Calculated properties

tetragonal Sc2Ac2Ge2C (space group I4/mmm, #139); r²SCAN; resistivity times mean free path along worst axis 155 ×10⁻¹⁶ Ω m²
monoclinic MgMn3O13P3 (space group P2_1/m, #11); r2SCAN+U; bulk over shear modulus 1.99; longitudinal sound speed 6.69 km/s; transverse sound speed 3.67 km/s; mean sound speed 4.09 km/s; Debye temperature 546 K; minimum lattice thermal conductivity 1.6 W/(m K)
orthorhombic Co7Nb2 (space group Fmmm, #69); r²SCAN; plasma frequency 2.91 eV; rms Fermi velocity 2.03 ×10⁵ m/s; resistivity times mean free path 14.0 ×10⁻¹⁶ Ω m²; lowest plasma frequency 2.85 eV; highest plasma frequency 2.98 eV; resistivity times mean free path along best axis 13.3 ×10⁻¹⁶ Ω m²
orthorhombic AlNi6B2 (space group Immm, #71); r²SCAN; nearest neighbours (B–B) 1.81 Å; nearest neighbours (Ni–B) 2.01 Å; nearest neighbours (Ni–Al) 2.32 Å
orthorhombic IrY4Se3 (space group Cmmm, #65), 193Ir Mössbauer spectrum; r²SCAN; isomer shift against Ir metal (Ir) 3.26 mm/s
Ba2Pd3Si5 (space group Ibam); r²SCAN; mean Bader charge (Ba) 1.23 e; mean Bader charge (Pd) -0.81 e; mean Bader charge (Si) -0.01 e
monoclinic NiSr2F7 (space group P2_1/c, #14); HSE; computed least direct gap 3.30 eV
monoclinic Ti6Sr2O11N2 (space group Cm, #8); r²SCAN; shear modulus 64.4 GPa; Young's modulus 168 GPa; Poisson ratio 0.30; density 4.23 g/cm³; hydrostatic bulk modulus 134 GPa; universal anisotropy index 0.84
Mg2SnGeP4 (space group I-4); r²SCAN; electron density of states mass 1.5 m_e; effective density of conduction states at 300 K 4.8e+19 per cm³; distance to the next conduction band 0.06 eV; hole mass 0.62 m_e; hole density of states mass 0.73 m_e; effective density of valence states at 300 K 1.6e+19 per cm³
orthorhombic FeZr (space group Cmcm, #63); r²SCAN; resistivity times mean free path along worst axis 33.6 ×10⁻¹⁶ Ω m²
tetragonal IrCaSi (space group P4/nmm, #129); r²SCAN; states at the Fermi level per eV per atom of its element (Ca 3d) 0.55; states at the Fermi level per eV per atom of its element (Ir 5d) 0.26; states at the Fermi level per eV per atom of its element (Si 3p) 0.31
monoclinic In2SrBa6 (space group C2/m, #12); r²SCAN; mean Bader basin volume (Ba) 50.0 Å³; mean Bader basin volume (Sr) 29.6 Å³; mean Bader basin volume (In) 63.6 Å³